DFT results

diffusion of the interstitial B along the Σ9 (221)[1-10] symmetric tilt grain boundary in CsCl-type RuAl; DFT-PBEsol (remark: not checked against measurements; some host atoms leave their sites in the lowest form); defect formation energy at the boundary minus that of the same defect in bulk RuAl -1.76 eV